DFT results

Mg4GeSiO8 (space group P3m1) / PBE+D3 / calculated widest gap near the Fermi level: 3.795 eV / calculated gap between filled and empty levels: 3.795 eV
Ni3Fe, (111) film, about 8 Å thick, with Co for the outermost Ni / GGA-PBE / work function: 5.00 eV
ScSbGa2YN5 (space group Imm2) / r2SCAN+SOC (remark: doubtful: it includes the strain energy of another functional's geometry) / energy of formation: -0.62 eV/atom
In2GaAlO6 (space group P-6m2) / HSE / calculated widest gap near the Fermi level: 3.528 eV / calculated gap between filled and empty levels: 3.528 eV
GeSi7 (space group Cmm2), (010) surface, 9.5 Å film, hydrogen-capped / GGA-PBEsol / electron affinity: 3.92 eV
BiSbSTe2, nanosheet / r²SCAN (remark: doubtful) / ionization energy: 5.00 eV
MnS (space group R-3m), neutral S vacancy, 28-atom cell / GGA-PBEsol / net spin moment of the cell: 0.001 μB / largest spin moment on one atom: 4.052 μB
TaTiAl8 (space group P2/m), (110) surface, 7.6 Å film / r²SCAN (remark: doubtful: it includes the strain energy of another functional's geometry) / surface energy: 1.39 J/m2
AlBN2, (11-20)-oriented film, thickness ≈ 8 Å, indexed as {110} in the underlying cubic cell / GGA-PBEsol / ionization energy: 5.06 eV
Hg3ZnSe2Te2 (space group P1), neutral point defect Te_Zn, 32-atom cell, chemical potentials of the pure elements / WC (remark: doubtful: it includes the strain energy of another functional's geometry) / defect formation energy: 1.96 eV
Pt-Hg compound Pt3Hg (space group Pm-3m) / r²SCAN (remark: doubtful) / energy of formation: 0.05 eV/atom
Al8Te2Se3S3 (space group Cm), nanosheet, 1L / HSE06@PBE (remark: doubtful) / ionization energy: 5.64 eV